Calculated properties

Compound	Symmetry	Case	Method	Remark	Saddle-point energy relative to the unreconstructed defect, along b [eV]	Migration energy Em (∥ c) [eV]	Ea of diffusion along [001], formation energy included, stoichiometric material at 300 °C [eV]	c-direction migration barrier Em (reference: lowest metastable intermediate on the path) [eV]	ETS for migration along [001], with the unreconstructed defect as the energy zero [eV]
orthorhombic HfSi₂	Cmcm	hafnium interstitial (Hfᵢ)	DFT-r2SCAN	this method missed its lab check on diffusion in compounds; its lowest form is Hf on Si's site plus Si interstitial; a lower path may exist	4.33	1.27	7.63	0.60	1.26